First-principles data

Si-III, +3% uniaxial strain along [001] by r2SCAN (remark: without LO-TO splitting) => maximum zone-center phonon frequency (no LO-TO splitting) 453 1/cm; vs measured: unstrained Si (Fd-3m): highest zone-centre phonon 520 cm⁻¹ (Raman scattering)
InGaAsBi (space group P3m1), on the lattice of InGaPBi by HSE12s (remark: without LO-TO splitting) => maximum zone-center phonon frequency (no LO-TO splitting) 256 1/cm
FrLuTe2 (space group P6_3/mmc) by r2SCAN (remark: without LO-TO splitting) => maximum zone-center phonon frequency (no LO-TO splitting) 154 1/cm
NaLuS2 (space group R-3m), -1.5% biaxial strain in the (0001) plane by PBEsol (remark: without LO-TO splitting) => maximum zone-center phonon frequency (no LO-TO splitting) 291 1/cm